## tetragonal Pd2PtBi in P4/mmm
DFT (r2SCAN) results
resistivity times mean free path along worst axis: 11.7 ×10⁻¹⁶ Ω m²

## orthorhombic Sc2Zn5Al in Amm2
DFT (r2SCAN) results
resistivity times mean free path along worst axis: 18.8 ×10⁻¹⁶ Ω m²

## monoclinic Zr2TiNi4Sb4 in Pm
DFT (r2SCAN) results
resistivity times mean free path along worst axis: 223 ×10⁻¹⁶ Ω m²

## orthorhombic MnRu6Si5 in Cmmm
DFT (r2SCAN) results
resistivity times mean free path along worst axis: 41.1 ×10⁻¹⁶ Ω m²

## monoclinic Ba3Zn2In3 in C2/m
DFT (r2SCAN) results
resistivity times mean free path along worst axis: 51.0 ×10⁻¹⁶ Ω m²

## orthorhombic V3Cr3Si2 in Pmm2
DFT (r2SCAN) results
resistivity times mean free path along worst axis: 28.5 ×10⁻¹⁶ Ω m²

## monoclinic Y3Au4Ga7 in C2/m
DFT (r2SCAN) results
resistivity times mean free path along worst axis: 36.8 ×10⁻¹⁶ Ω m²

## tetragonal ordered W0.25Mo0.75 in P4/mmm
DFT (r2SCAN) results
resistivity times mean free path along worst axis: 7.68 ×10⁻¹⁶ Ω m²

## tetragonal NiRh2Pt in I-4m2
DFT (r2SCAN) results
resistivity times mean free path along worst axis: 8.96 ×10⁻¹⁶ Ω m²
spin polarisation of current: -32 %

## tetragonal V6Ga2N in I4/mmm
DFT (r2SCAN) results
resistivity times mean free path along worst axis: 26.6 ×10⁻¹⁶ Ω m²

## triclinic Ni3Pt2 in P-1
DFT (r2SCAN) results
resistivity times mean free path along worst axis: 10.4 ×10⁻¹⁶ Ω m²
spin polarisation of current: 40 %

## orthorhombic Tm3Pt in Pnma
DFT (r2SCAN) results
resistivity times mean free path along worst axis: 32.2 ×10⁻¹⁶ Ω m²
spin polarisation of current: 1 %

## Y2Sc2Rh in C2/c
DFT (r2SCAN) results
resistivity times mean free path along worst axis: 26.8 ×10⁻¹⁶ Ω m²
spin polarisation of current: -11 %

## orthorhombic YPdZn4 in Cmcm
DFT (r2SCAN) results
resistivity times mean free path along worst axis: 16.5 ×10⁻¹⁶ Ω m²

## rhombohedral MgIn in R-3m
DFT (r2SCAN) results
resistivity times mean free path along worst axis: 11.4 ×10⁻¹⁶ Ω m²

## Mg8In2Sb in C2/m
DFT (r2SCAN) results
resistivity times mean free path along worst axis: 13.9 ×10⁻¹⁶ Ω m²

## rhombohedral CrTi3S8 in R-3m
r2SCAN+rVV10 results
resistivity times mean free path along worst axis: 99.0 ×10⁻¹⁶ Ω m²

## hexagonal Sc2MgC in P63/mmc
DFT (r2SCAN) results
resistivity times mean free path along worst axis: 75.4 ×10⁻¹⁶ Ω m²

## tetragonal La2Pt3ZnP4 in P-4m2
DFT (r2SCAN) results
resistivity times mean free path along worst axis: 65.3 ×10⁻¹⁶ Ω m²

## rhombohedral Ba4N12Te in R-3
DFT (r2SCAN) results
resistivity times mean free path along worst axis: 77.2 ×10⁻¹⁶ Ω m²

## SmPdZn in P-62m
DFT (r2SCAN) results
resistivity times mean free path along worst axis: 20.5 ×10⁻¹⁶ Ω m²

## monoclinic MgGa in C2/m
DFT (r2SCAN) results
resistivity times mean free path along worst axis: 11.9 ×10⁻¹⁶ Ω m²

## ScNi5Zn7 in Imm2
DFT (r2SCAN) results
resistivity times mean free path along worst axis: 22.2 ×10⁻¹⁶ Ω m²

## monoclinic CsCu2Mn3Te6 in C2/m
r2SCAN+rVV10 results
resistivity times mean free path along worst axis: 60.5 ×10⁻¹⁶ Ω m²
spin polarisation of current: 96 %